DFT results

Calculations on triclinic CaGe$_{2}$O$_{5}$ with r²SCAN yield a density of 4.85 g/cm³, an energy above competing phases of -11 meV/atom and a cohesive energy of 5.29 eV/atom. Experiment gives CaGe2O5 (phase not stated) a density of 4.86 g/cm³.
Calculations on TaNb2C2 (R-3m) with r²SCAN yield a density of 10.07 g/cm³, an energy above competing phases of 31 meV/atom, a cohesive energy of 7.86 eV/atom and a states at Fermi level of 0.32 per eV per atom.